DFT (PBEsol) predicts that ordered Pb3Ge1.5Si2.5 [No. 160] (on the lattice of Sn6Ge3Si5) has a density of states within about 0.4 eV of the Fermi energy of 0.242 states/eV per atom.
HSE06 hybrid DFT predicts that Ga2Al6N4Sb3As [Cm] has a density of states within about 0.4 eV of the Fermi energy of 0.142 states/eV per atom.
DFT-LDA predicts that Y6GeTe3Se2 [No. 12] has a density of states within about 0.4 eV of the Fermi energy of 0.407 states/eV per atom.
r2SCAN meta-GGA gives CaCu2O3 [No. 59] (-3% uniaxial strain along [100]) a density of states within about 0.4 eV of the Fermi energy of 0.285 states/eV per atom and an energy relative to the unstrained structure of 4.934 meV atom⁻¹.